First-principles data

According to DFT-PBEsol, the (1 0 1) surface plane of cooperite (platinous sulfide) (film 9.0 angstroms in thickness) has a CBM depth below vacuum of 5.1 eV.

According to PBE+D3(BJ), a two-dimensional crystal of ZrSnS4 [P2/m] (4-layer stack) has a mean NN distance of 2.556 Å, a thickness d from the bottommost to the topmost atom of 20.27 Å and an average interlayer spacing of 5.770 Å.

At the DFT (r2SCAN) level, a neutral niobium vacancy (site 4 of 4) in Ta2Nb4AsP5 [Cm] (periodic cell with 36 atoms) shows a calculated highest occupied to lowest unoccupied eigenvalue gap of 0.000 eV.

At the revPBE+D3(BJ) level, a (0 1 0)-oriented BaSr surface [Cmmm] (film 13.4 angstroms in thickness) shows a calculated energy gap of 0.0 eV.

According to DFT-PBEsol, a neutral iridium vacancy in iridium(IV) oxide (IrO2) [P42/mnm] (periodic cell with 24 atoms) has a near-Fermi-level density of states (DOS, window half-width ≈ 0.4 eV) of 0.539 states/eV per atom.

According to optB88-vdW, a (0 1 0)-oriented Hf4ZrN5 surface [Immm] (film 6.8 angstroms in thickness) (remark: doubtful) has a near-Fermi-level density of states (DOS, window half-width ≈ 0.2 eV) of 0.384 states/eV per atom.

At the PBE0@PBE level, a (10-10)-oriented 6H-zinc(II) sulfide surface (film 4.4 angstroms in thickness) shows a calculated energy gap of 2.5 eV. Experiment gives bulk ZnS (6H, P63mc) a band gap of 3.84 eV.

At the SevenNet-0 (machine-learned potential) level, Hf2ZrCN [R3m] shows a ΔE_f of -1.1 eV per atom.

At the DFT (LDA) level, the (1 0 0) surface plane of zirconium oxide (ZrO2) [Pca21] (film 7.8 angstroms in thickness) shows a CBM depth below vacuum of 4.2 eV. Measurements on ZrO2 (phase not stated) find an electron affinity of 2.5 eV.

At the DFT (r2SCAN) level, mitrofanovite Pt3Te4 shows a near-Fermi-level density of states (DOS, window half-width ≈ 0.2 eV) of 0.316 states/eV per atom.

According to PET-OMat-S+D3(BJ) (machine-learned potential), a sheet of Bi2Te3 [R-3m] (2 layers) has a cleavage energy of 0.4 J/m2.

According to DFT-PBEsol, palladium monoselenide (PdSe) [P63/mmc] (remark: doubtful) has a Fermi-surface average of v_F of 4.697 10⁵ m/s.

At the DFT-PBE level, a substitutional zinc impurity at the silicon site in trinickel silicide (Ni3Si) [Pm-3m] (sublattice concentration 1/8) shows a maximum site-projected spin moment of 0.061 Bohr magnetons.

According to DFT-PBE, KNaTaNbO6 [F-43m] (remark: doubtful: the cell and its end members may not have kept one structure) has an energy relative to the composition-weighted average of K2TaNbO6 and Na2TaNbO6 in their Fm-3m forms of 2.417 meV/atom.

At the hybrid DFT (HSE06) level, zinc blende SiGe [F-43m] shows a calculated energy gap of 1.1 eV. Experiment gives Si0.5Ge0.5 (alloy, amorphous) an optical gap of 1.45 eV (film, hydrogenated a-Si,Ge:H, about 50 at.% Ge, glow discharge, Tauc plot).

According to DFT-PBE, the (001) surface of GaScO3 [C2/m] (11.7 Å film) has a CBM depth below vacuum of 4.1 eV.